crystal  case  theory  remark  initial-state O 1s binding-energy shift (relative to its element's mean in the defect-free film) [eV]  initial-state O 1s binding-energy shift (relative to the same atom without the defect) [eV]
In-Ga-Zn oxide (amorphous, 10:1:1 metal atomic ratio)  O atom (bonded to 4 In; 2.58 Å from the defect) at interstitial H (charge +1; as a hydroxyl; nearest metals In at 2.5 Å, In at 2.6 Å, In at 2.6 Å, In at 2.8 Å and In at 3.1 Å)  r2SCAN meta-GGA  not checked against measurements; a learned potential made the glass; includes a lasting rearrangement of the glass; without the cell's charged background, about 0.2 eV higher per unit of positive charge; with the core hole its sign may differ  0.57  -0.05
amorphous Ga-Zn oxide (Ga:Zn = 1:1)  O atom (bonded to 1 Ga and 3 Zn; 3.63 Å from the defect) at an O vacancy (charge +2; the missing O was bonded to 2 Ga and 1 Zn; nearest metals Ga at 3.0 Å, Zn at 3.0 Å, Ga at 3.0 Å, Ga at 3.0 Å and Ga at 3.7 Å)  r2SCAN meta-GGA  not checked against measurements; a learned potential made the glass; includes a lasting rearrangement of the glass; without the cell's charged background, about 0.2 eV higher per unit of positive charge; with the core hole its sign may differ  0.65  0.04
amorphous In-Ga oxide (In:Ga = 1:5)  O atom (bonded to 1 In and 3 Ga; to 1 In and 2 Ga without the defect; 3.79 Å from the defect) at an O vacancy with two H 3.9 and 4.1 Å away (charge 0; as two H on metals; the missing O was bonded to 3 Ga; the metals nearest to the vacant site are Ga at 2.1 Å, Ga at 2.1 Å, Ga at 2.8 Å, Ga at 2.9 Å and Ga at 2.9 Å)  r2SCAN meta-GGA  not checked against measurements; a learned potential made the glass; includes a lasting rearrangement of the glass; with the core hole its sign may differ  0.37  0.77
amorphous Ga-Zn oxide (Ga:Zn = 1:5)  O atom (bonded to 2 Ga and 1 Zn; 2.99 Å from the defect) at an O vacancy (charge +2; the missing O was bonded to 2 Ga and 1 Zn; nearest metals Zn at 2.3 Å, Ga at 2.9 Å, Ga at 2.9 Å, Zn at 3.0 Å and Zn at 3.2 Å)  r2SCAN meta-GGA  not checked against measurements; a learned potential made the glass; includes a lasting rearrangement of the glass; without the cell's charged background, about 0.2 eV higher per unit of positive charge; with the core hole its sign may differ  0.54  0.22
amorphous indium gallium oxide with an atomic In:Ga ratio of 1:2  O atom (bonded to 3 Ga; 3.21 Å from the defect) at an O vacancy (charge +2; the missing O was bonded to 2 In and 1 Ga; nearest metals Ga at 2.1 Å, In at 2.2 Å, In at 2.4 Å, Ga at 2.9 Å and Ga at 3.4 Å)  r2SCAN meta-GGA  not checked against measurements; a learned potential made the glass; without the cell's charged background, about 0.2 eV higher per unit of positive charge; with the core hole its sign may differ  0.19  -0.04
amorphous gallium zinc oxide with an atomic Ga:Zn ratio of 2:1  O atom (bonded to 1 Ga and 2 Zn; 1.60 Å from the defect) at an O vacancy holding two H (charge +2; as one H on metal and a hydroxyl; the missing O was bonded to 2 Ga and 2 Zn; nearest metals Ga at 1.7 Å, Ga at 2.3 Å, Zn at 2.4 Å, Zn at 2.5 Å and Ga at 3.5 Å)  r2SCAN meta-GGA  not checked against measurements; a learned potential made the glass; without the cell's charged background, about 0.2 eV higher per unit of positive charge; with the core hole its sign may differ  -0.42  0.69
In-Ga-Zn oxide (amorphous, 1:3:6 metal atomic ratio)  O atom (bonded to 1 Ga and 3 Zn; 3.27 Å from the defect) at interstitial H (charge -1; as H on metal; nearest metals Zn at 1.6 Å, Zn at 1.7 Å, Zn at 2.9 Å, Zn at 3.1 Å and Zn at 3.2 Å)  r2SCAN meta-GGA  not checked against measurements; a learned potential made the glass; usually not the lowest form at this charge; includes a lasting rearrangement of the glass; without the cell's charged background, about 0.2 eV higher per unit of positive charge; with the core hole its sign may differ  0.36  0.08
amorphous indium zinc oxide with an atomic In:Zn ratio of 5:1  O atom (bonded to 3 In and 1 Zn; 2.91 Å from the defect) at an O vacancy holding one H (charge -1; as H on metal; the missing O was bonded to 3 In; nearest metals In at 1.7 Å, In at 2.0 Å, In at 2.3 Å, In at 2.9 Å and Zn at 3.4 Å)  r2SCAN meta-GGA  not checked against measurements; a learned potential made the glass; the structure isn't a minimum in HSE06; it may ionize in a larger cell; metals trap two of the electrons, and in HSE06 such forms are almost never as stable as charge +1; without the cell's charged background, about 0.2 eV higher per unit of positive charge; with the core hole its sign may differ  0.67  -0.09